First-principles data

- HgSCl (No. 164): HSE06 computed band gap 1.54 eV
- BiSbSe₃ (No. 160): r²SCAN+rVV10 shear modulus 21 GPa, Young's modulus 52 GPa
- Mg₅O₄Te (No. 113): r2SCAN volume 16.3 Å³/atom
- Ga₄Gd₁₂O₂₃ (No. 6): r2SCAN (remark: the magnetic order is undecided) largest atomic moment 6.87 μB, magnetisation 0.00 T, lead of parallel spins over the best other order -3 meV per magnetic atom
- FeSnB₂O₆ (No. 148): r²SCAN+U density 4.92 g/cm³, energy above competing phases -24 meV/atom
- Al₁₅Ag₁₆SbTe₈S₂₄ (No. 1), no spin: r²SCANh formation energy -0.76 eV/atom
- GdAg8CuHg14Ga8S32 (P1): r2SCAN (remark: the magnetic order is undecided) largest atomic moment 6.97 μB, magnetisation 0.05 T, lead of parallel spins over the best other order 0.0 meV per magnetic atom
- RuDyB₂ (No. 62): PBEsol shear modulus 119 GPa, Young's modulus 299 GPa